Computed values

[PBEsol on rescaled r²SCAN geometries] copper (Fm-3m), Ta_Cu–S_Cu defect pair, 108-site supercell (remark: not checked against measurements; the interaction reaches far, so further shells and periodic images may matter; only an order of magnitude, with no vibrational entropy): log₁₀ K_pair at 100 °C (dilute-limit equilibrium ratio of pair concentration to the product of isolated-solute concentrations, all per host atom) = 4.9, log₁₀ K_pair at 400 °C (dilute-limit equilibrium ratio of pair concentration to the product of isolated-solute concentrations, all per host atom) = 3.3